crystal & symmetry & system & functional & result \\
\hline
(1 0 0)-oriented Mn$_{5}$Rh$_{4}$Au$_{4}$Si surface & Cmmm & slab: large & r2SCAN & r²SCAN adsorption energy of H 0.19 eV; r²SCAN adsorption energy of O 2.42 eV; r²SCAN adsorption energy difference ΔE_H* − ΔE_O* -2.23 eV \\
(0001)-oriented Ir$_{15}$O$_{2}$ surface & P$\bar{3}$ & slab: large & r2SCAN & r²SCAN adsorption energy of H -0.33 eV; r2SCAN E$_{ad}$(CH$_{3}$) 0.82 eV; ΔE(H*) − ΔE(CH$_{3}$*) computed with r2SCAN -1.15 eV \\
(1 1 0)-oriented quaternary Heusler MnCoNiGa surface & - & slab: large & r2SCAN & r²SCAN adsorption energy of H -0.89 eV; r²SCAN adsorption energy of N -0.85 eV; r²SCAN adsorption energy difference ΔE_H* − ΔE_N* -0.04 eV \\
hexagonal Mn5Si3 & P63/mcm & (0001) surface & r2SCAN & r²SCAN adsorption energy of H -0.71 eV; r2SCAN E$_{ad}$(NH$_{2}$) -0.76 eV; ΔE(H*) − ΔE(NH$_{2}$*) computed with r2SCAN 0.06 eV \\